[r2SCAN ΔSCF on r2SCAN+rVV10 geometries] Ru(0001), with a full layer of H in fcc hollows, C atom (bonded to 2 H and 2 C; one of 2 alike) of intact adsorbed 3-hexyne, coverage 0.99 per nm² (remark: its lab check passed, but had no case like this; at best metastable, as a reacted form is lower; a bond of the surface opens): EB(C 1s) (EF = 0, calibrated to one experimental line) = 284.49 eV
[PBE0-D3(BJ)//ωB97X-D3(BJ)] gas-phase dissociative ionization e⁻ + GeH2(OMe)2 → GeH2(OMe) + OCH3⁺ (rearranged) + 2 e⁻ (remark: not checked against measurements): thermochemical reaction threshold ΔE(0 K) = 11.02 eV